Simulation summary

We ran r²SCAN+rVV10 on the reaction (O)2SiH(NMe2)* + H2O → (O)2SiH(OH)* + HNMe2 (co-reactant's ligand exchange; following O-H* + SiH(NMe2)3 → O-SiH(NMe2)2* + HNMe2 and then O-H* + O-SiH(NMe2)2* → (O)2SiH(NMe2)* + HNMe2; the grafted Si is bonded to two O of the surface) on amorphous SiO2 with 4.1 OH per nm² (1.45 nm² cell) (remark: one patch of a glass that a learned potential made) and found that its pre-reaction HOMO level of the slab relative to E_vac is -5.88 eV, its slab LUMO energy relative to vacuum before the reaction step is -1.58 eV and its outward dipole moment of the cell at the transition state relative to the unreacted surface is 0.31 e Å.
When the etch step F2(g) → F (on a further Ge) + F (on the site's neighbour Ge and the site's own Ge), with the surface's Ge-Ge (the named bond) parted (the first reaction of F2 near the Ge-Ge back bond of (*Ge)2GeF2; once the site has reacted with 1 HF) on hydrogen-terminated germanium (111) with one Ge-H bond per top-layer atom (periodic slab with a lateral area of 1.25 nm²) is calculated with r²SCAN+rVV10 (remark: its k-points omit Γ, so the gap may be too wide), the E_HOMO (slab, before reaction, vs. vacuum) is -5.20 eV and the lowest unoccupied level of the slab relative to the vacuum level before reaction is -3.65 eV.
When the etch step (*Si)GeH2Cl + H2O(g) → *SiH + GeH2Cl(OH)(g) (H2O breaking the last Ge-Si back bond) on Si(111), with one H on each top Si atom (1.15 nm² cell) is calculated with r²SCAN+rVV10 (remark: its k-points omit Γ, so the gap may be too wide), the E_HOMO (slab, before reaction, vs. vacuum) is -5.34 eV, the lowest unoccupied level of the slab relative to the vacuum level before reaction is -3.91 eV and the E_HOMO − E_vac of the slab (after the step, any gaseous product desorbed) is -5.05 eV.